Calculated properties

formula, symmetry, system, theory, surface energy [J m⁻²]
hexagonal CaRu2Be3 (10-10) surface, "P6/mmm, no. 191", alt. termination, r²SCAN, 1.74
L10 MnNi, P4/mmm, (110) surface, GGA-PBE, 2.27
orthorhombic HfZr2 (001) surface, "Cmcm, no. 63", -, r²SCAN, 1.82
CsPt4Ge4, I4/m, (110) surface, GGA-PBE, 0.62
orthorhombic CsBa2PtAu2 (010) surface, "Cmcm, no. 63", -, GGA-PBE, 0.04
tetragonal HfNbS (001) surface, "P4/nmm, no. 129", -, r2SCAN+rVV10, 0.40
tetragonal Pd5GaP (111) surface, "P4/mmm, no. 123", -, r²SCAN, 1.53
tetragonal AcOsSi (001) surface, "P4/nmm, no. 129", -, r²SCAN, 0.37
tetragonal Cs4LiTiO4 (110) surface, "I-4, no. 82", -, GGA-PBE, 0.04
Hf2HgC, P63/mmc, (10-12) surface, r2SCAN+rVV10, 2.28
hexagonal CsLi2Pt3 (11-20) surface, "P6/mmm, no. 191", -, GGA-PBE, 0.75
gamma titanium aluminide (110) surface, -, -, GGA-PBE, 1.65
hexagonal Au5Sn (11-20) surface, "P-62m, no. 189", -, r²SCAN, 0.63
orthorhombic BaSrPtAg (001) surface, "Pmmn, no. 59", -, GGA-PBE, 0.21
cubic Pa3Np (100) surface, "Pm-3m, no. 221", -, GGA-PBE, 1.62
CdI2-type GeI2, P-3m1, (01-12) surface, optB86b-vdW, 0.24